Calculated properties

Crystal; Space group; System; Theory; Remark; Result; measured
orthorhombic MgCd2HgSe4; #25; -; PBEsol; -; "shear modulus (Hill average) 14.95 GPa; Young's modulus (Hill average) 40.82 GPa; Poisson's ratio (Hill average) 0.365; longitudinal speed of sound in a polycrystal 3.506 km/s; transverse speed of sound in a polycrystal 1.617 km/s"; -
Ta2Mo4CrWN4; I4mm; -; PBEsol; doubtful: the cell and its end members may not have kept one structure; energy of mixing from TaMo2CrN2 and TaMo2WN2 in the P4mm structure -18.51 meV/atom; -
tetragonal CrNi2Ag; #123; -; r2SCAN; without LO-TO splitting; highest zone-center phonon frequency 304 cm-1; -
ζ′-Au5Sn; -; under 10 GPa pressure; r2SCAN; -; density of states within about 0.2 eV of the Fermi level 0.246 states/eV per atom; -
trigonal BaIrPdO6; #149; -; MACE-MPA-0 (machine-learned potential); -; "elastic constant C44 25.98 GPa; Poisson's ratio (Hill average) 0.354; longitudinal speed of sound in a polycrystal 4.423 km/s; transverse speed of sound in a polycrystal 2.103 km/s; elastic Debye temperature 280.5 K"; -
trigonal NaIrS2; #164; -; HISS; -; calculated band gap 2.88 eV; -
trigonal InAl3N3Sb; #156; -; r2SCAN+D4; -; density of states within about 0.2 eV of the Fermi level 0.136 states/eV per atom; -
monoclinic Zr5Nb; #12; -; HSE06; -; volume 22.3 Å³/atom; -
tetragonal germanium monoxide (GeO); #87; -; HLE17; -; calculated smallest direct gap 2.798 eV; -
hexagonal Sc2CSb; #194; -; HISS; -; volume 17.8 Å³/atom; -
monoclinic MgCd2SeTe2; #8; -; r2SCAN+rVV10; -; hole mass (harmonic mean over directions) 0.313 m_e; -
hexagonal Ta3RuV2N6; #174; -; HSE06; -; formation energy -0.71 eV/atom; -
tetragonal Ga5PAs4; #119; under biaxial strain of -0.8% in the (001) plane; DD-RSH-CAM; -; calculated smallest direct gap 1.657 eV; unstrained GaP0.2As0.8 (alloy, F-43m): band gap 1.65 eV (300 K, direct, electroreflectance)
Cu5Ge; R32; -; r2SCAN; -; "lattice constant a 4.455 Å; lattice constant c 12.57 Å; density 8.998 g/cm³; mean distance to the nearest neighbour 2.565 Å"; -
Au2HgSiS2Se2; Fmm2; -; PET-MAD-S 1.6+D3(BJ) (machine-learned potential); without LO-TO splitting; highest zone-center phonon frequency 459 cm-1; -
orthorhombic Ti2WMoS2Se6; #25; -; r2SCAN+D3(BJ); without LO-TO splitting; highest zone-center phonon frequency 387 cm-1; -